Calculated properties

## gas-phase reaction La(C5Me5)3 → La(C5Me5)2 + C5Me5
r2SCAN-D4//PBE0-D3(BJ) results
remark: not checked against measurements; the functionals disagree widely
bond dissociation enthalpy at 298 K: 261.0 kJ/mol

## gas-phase reaction FeCpMe(CO)2 → FeCpMe(CO) + CO
PBE0-D3(BJ) results
remark: this method missed its lab check
bond dissociation enthalpy at 298 K: 130.7 kJ/mol
reaction entropy at 298 K and 1 bar: 185 J/(mol K)

## the gas-phase reaction Ir(dmp)3 → Ir(dmp)2 + dmp, dmp: 3-dimethylaminopropyl
PBE0-D3(BJ) results
remark: not checked against measurements
bond dissociation enthalpy at 298 K: 275.7 kJ/mol
reaction entropy at 298 K and 1 bar: 257 J/(mol K)

## gas-phase reaction SiMe2(OH)2 → SiMe2(OH) + OH
PBE0-D3(BJ) results
remark: not checked against measurements
bond dissociation enthalpy at 298 K: 536.4 kJ/mol
reaction entropy at 298 K and 1 bar: 169 J/(mol K)

## gas-phase reaction VF → V + F
r2SCAN-D4//PBE0-D3(BJ) results
remark: a ground state's spin is unsure
bond dissociation enthalpy at 298 K: 604.3 kJ/mol

## gas-phase reaction Ge(CH2tBu)Cl3 → GeCl3 + CH2tBu
CCSD(T)//PBE0-D3(BJ) results
bond dissociation enthalpy at 298 K: 330.7 kJ/mol

## the gas-phase reaction ZrH(NMe2)3 → ZrH(NMe2)2 + NMe2
r2SCAN-D4//PBE0-D3(BJ) results
remark: not checked against measurements
bond dissociation enthalpy at 298 K: 357.0 kJ/mol

## the gas-phase reaction Pt(acnac)2 → Pt(acnac) + acnac, acnac: 4-methylamino-3-penten-2-onato
PBE0-D3(BJ) results
remark: not checked against measurements
bond dissociation enthalpy at 298 K: 465.0 kJ/mol
reaction entropy at 298 K and 1 bar: 245 J/(mol K)

## gas-phase reaction AlBr3(C2H4) → AlBr3 + C2H4
r2SCAN-D4//PBE0-D3(BJ) results
remark: this method missed its lab check
bond dissociation enthalpy at 298 K: 50.8 kJ/mol

## gas-phase reaction AlCl2(OEt) → AlCl(OEt) + Cl
ωB97M(2)//PBE0-D3(BJ) results
remark: not checked against measurements
bond dissociation enthalpy at 298 K: 485.6 kJ/mol

## gas-phase reaction GaCl2(hfac) → GaCl2 + hfac, hfac: hexafluoroacetylacetonato
ωB97M-V//PBE0-D3(BJ) results
remark: not checked against measurements
bond dissociation enthalpy at 298 K: 423.3 kJ/mol
Gibbs energy of reaction at 298 K and 1 bar: 358 kJ/mol
Gibbs energy of reaction at 500 K and 1 bar: 312 kJ/mol
Gibbs energy of reaction at 700 K and 1 bar: 267 kJ/mol

## the gas-phase reaction TaF4(hmds) → TaF4 + hmds, hmds: bis(trimethylsilyl)amido
ωB97M-V//PBE0-D3(BJ) results
remark: not checked against measurements
bond dissociation enthalpy at 298 K: 438.4 kJ/mol
Gibbs energy of reaction at 298 K and 1 bar: 370 kJ/mol
Gibbs energy of reaction at 500 K and 1 bar: 323 kJ/mol
Gibbs energy of reaction at 700 K and 1 bar: 277 kJ/mol